orthorhombic ZrRuAuZn (Pmmm, #47) (lattice parameters set to ZrRuRhZn values) was studied in HSE, where its calculated E_gap equals 0.0 eV.
enargite-type copper(I) tetrathiophosphate (under biaxial strain of -1% in the (010) plane) was studied in r²SCAN, where its lowest ω_opt(Γ) (< 0 if imaginary) equals 68.05 cm^-1, its mean electronic dielectric constant ε∞ equals 8.670 and its directionally averaged long-wavelength refractive index equals 2.945.
Ba2SnGe (Amm2) (+2.25% biaxial strain in the (001) plane, other dimensions held) was studied in r²SCAN, where its density of electronic states g(E) within roughly 0.2 eV on either side of the Fermi level equals 0.289 states/eV per atom, its ⟨vF⟩ equals 3.388 10⁵ m/s, its E_strain equals 8.601 meV/atom and its direction-averaged in-plane stress σip (positive for tension) equals 1.639 GPa.
Within PET-OMAD-S (machine-learned potential), orthorhombic Zn4SSe2Te (Pmm2, #25) is found to have a formation energy of -0.6 eV per atom.
Within GGA-PBEsol, tetragonal Sn7Sb (I-42m, #121) (lattice parameters set to Sn7Ge values) is found to have a lowest ω_opt(Γ) (< 0 if imaginary) of 22.60 cm^-1.
Within r²SCAN, orthorhombic GaAlNAs (P222_1, #17) (under biaxial strain of -2% in the (010) plane) is found to have an E_strain of 6.596 meV/atom and a direction-averaged in-plane stress σip (positive for tension) of -3.307 GPa.
Within HSE, triclinic ZnCdSi2P3As (P1, #1) is found to have a polycrystalline P-wave velocity of 6.036 km/s, a polycrystalline transverse sound velocity of 3.438 km/s and a θD from the mean sound velocity of 413.8 K.
Within optB88-vdW, CdIn2SiO6 (R3) is found to have a V/N of 12 Å3/atom.
orthorhombic Mn2OsSi (Pmmm, #47) was studied in optB86b-vdW (remark: doubtful), where its density of electronic states g(E) within roughly 0.2 eV on either side of the Fermi level equals 0.594 states/eV per atom, its ⟨vF⟩ equals 2.520 10⁵ m/s, its spin polarization near EF equals 77.19 % and its maximum atom-resolved spin moment equals 2.618 μ_B.
Within GGA-PBEsol, tetragonal Au8Al (I4/mmm, #139) (remark: without LO-TO splitting) is found to have a top zone-centre optical mode of 183 cm^-1.
Within GGA-PBEsol, o-hafnium dioxide (Pca2_1, #29) (uniaxial [100] strain of +0.5%) (remark: without LO-TO splitting) is found to have a top zone-centre optical mode of 725 cm^-1. In experiments on unstrained HfO2 (monoclinic, P21/c), the highest zone-centre phonon is 774 cm⁻¹ (highest Raman-active mode, Raman spectroscopy).
tetragonal Pt2NiIn (P4/mmm, #123) was studied in GGA-PBEsol, where its polycrystalline P-wave velocity equals 4.473 km/s, its polycrystalline transverse sound velocity equals 2.230 km/s and its θD from the mean sound velocity equals 302.7 K.
Bi4Te3S3 (Pmn21) was studied in optB86b-vdW, where its electron effective mass equals 0.28 m_0.
trigonal K3Ta2PO9 (P-3m1, #164) was studied in GGA-PBEsol, where its formation energy equals -2.4 eV per atom.
ScAuF4 (P4/mmm) was studied in SevenNet-0 (machine-learned potential), where its formation energy equals -2.6 eV per atom.
Within GGA-PBEsol, orthorhombic Al3GaC2O2 (Fmm2, #42) is found to have a formation energy of -1.1 eV per atom.
InAl3P3Bi (P3m1) (at 4.5 GPa) was studied in PET-MAD-S 1.6 (machine-learned potential), where its V/N equals 23 Å3/atom.
Within GGA-PBEsol, hexagonal Be2Ti (P6/mmm, #191) is found to have a density of electronic states g(E) within roughly 0.2 eV on either side of the Fermi level of 0.678 states/eV per atom, a ⟨vF⟩ of 3.614 10⁵ m/s, an orientationally averaged unscreened plasma frequency of 4.676 eV, a free-carrier plasma energy in the ab plane of 4.405 eV, a c-axis Drude plasma frequency of 5.176 eV and a ρ0λ averaged over transport directions of 8.882 10⁻¹⁶ Ω m².
Within PET-OMAD-S (machine-learned potential), ZnNbF6 (P312) (+2.4% biaxial strain in the (0001) plane, other dimensions held) (remark: without LO-TO splitting) is found to have a top zone-centre optical mode of 583 cm^-1.
Within GGA-PBEsol, tetragonal HfPdIn2 (P4/mmm, #123) is found to have a lowest ω_opt(Γ) (< 0 if imaginary) of 83.36 cm^-1, an ab-plane electron-phonon resistivity at room temperature of 14.23 μΩ cm, a c-axis electron-phonon resistivity at room temperature of 13.42 μΩ cm, an electron-phonon coupling constant λ of 0.271 and a 300 K electron mean free path of 11.10 nm.
Within HSE, cubic BaAsO3 (Fm-3m, #225) is found to have a ρ of 6.684 g cm⁻³, a nearest-neighbor distance averaged over all atoms of 2.095 Å, an a of 8.027 Å and an As–neighbour distance averaged over the 6 closest atoms of 2.007 Å.
Within HSE, monoclinic yttrium orthoniobate (C2/m, #12) is found to have a calculated Eg (direct) of 5.524 eV and an E − E(I41/a) of 74.37 meV/atom. Experimentally, YNbO4 (C2/c) has an optical gap of 4.4 eV (luminescence excitation spectrum).
TiIrGeSi (Cmmm) was studied in optPBE-vdW, where its density of electronic states g(E) within roughly 0.2 eV on either side of the Fermi level equals 0.733 states/eV per atom.
Within BLYP, Au2AgSn2 (P3m1) (remark: doubtful: it relaxed to a cell whose proportions differ from the given one's by over 8%) is found to have a formation energy of -0.1 eV per atom.